transition-state theory on rev-vdW-DF2//r²SCAN+rVV10 (no better than guessing on published processes) run on pristine Ru(0001) compared to a-InGaZnO4 with a surface OH density of 6.9 per nm², initial uptake of tricarbonyl(trimethylenemethane)ruthenium after the inhibitor (dimethylamino)trimethylsilane (100 Pa; a full layer wherever it stays), precursor at 10 Pa (remark: this method missed its lab check on sticking probabilities; first steps on ideal surfaces, not a film's selectivity; one patch of a glass that a learned potential made; the slab has a lower form; this approach missed its lab check on selectivity; uptake on InGaZnO4 is rough; uptake on Ru(0001) is rough) finished: log10(R_Ru(0001)/R_InGaZnO4) for uptake at 150 °C = 22.0, log10(R_Ru(0001)/R_InGaZnO4) for uptake at 250 °C = 17.6, log10(R_Ru(0001)/R_InGaZnO4) for uptake at 350 °C = 14.7